[HSE06] CuMnCl5 in C2/c: calculated min. direct gap = 0.99 eV
[r²SCAN] Ti5Al in Cmmm: (ρλ)_max (worst transport axis) = 32.6 ×10⁻¹⁶ Ω m²
[HSE06] double perovskite Ba2InSbO6: calculated band-gap energy = 2.62 eV
[r²SCAN] HoRh3B2 in P6/mmm: absorption cross section per unit volume of a small sphere in water from 400 to 700 nm = 18 μm²/μm³, absorption cross section per unit volume of a small sphere in water from 700 to 1350 nm = 3.8 μm²/μm³
[r²SCAN] Ce3Pr5N8 in R-3m: cell volume per atom = 17.1 Å^3/atom
[r²SCAN] RhTi3Te6 in R-3: C15 = 4.5 GPa
[r2SCAN+rVV10] Cs3Pu2ZrTe6 in C2/m: electron effective mass along [010] = 2.0 mₑ, effective electron mass at 8° to the a direction = 3.1 mₑ, electron effective mass at 8° from the normal to the ab plane = 12 mₑ
[r2SCAN+rVV10] N2BrCl in C2/c: smallest nitrogen–nitrogen separation d_min = 1.09 Å, minimum Br–Cl interatomic distance = 2.40 Å